Computed values

Crystal & Space group & System & Theory & Remark & Substitution energy [eV] \\
\hline
W$_3$NbS$_6$Se$_2$ & Imm2 & Sb$_{Se}$ defect, 1 out of 4 & r2SCAN+D3(BJ)-ATM+SOC & doubtful: it includes the strain energy of another functional's geometry & 2.21 \\
MgLa3Pt2AuIn2 & Amm2 & Hg substituting for In, 1 in 8 & PBEsol & - & 0.12 \\
D022 Pt$_3$V & I4/mmm & Sc$_{Pt}$ defect (site 2 of 2), 1 out of 27 & AM05 & doubtful: it includes the strain energy of another functional's geometry & -1.25 \\
ordered Sn$_{0.1875}$Si$_{0.3125}$Ge$_{0.5}$ & Pm & Al$_{Si}$ defect (site 3 of 5), 1 out of 10 & r2SCAN+rVV10 & - & -0.09 \\